First-principles data

## K2NaGaI4 (space group P2/m, no. 10), Se atom occupying an I lattice site (next to 2 Ga, 3 K and 1 Na), 6.25% Se substitution
HSE06 results
net spin magnetic moment per cell: 1 Bohr magnetons

## Mg2Zn4S5Te (space group P3, no. 143), In atom occupying a Mg lattice site (4-fold site), sublattice concentration 1/6
r2SCAN results
net spin magnetic moment per cell: 1 Bohr magnetons
largest local magnetic moment (spin contribution): 0.257 Bohr magnetons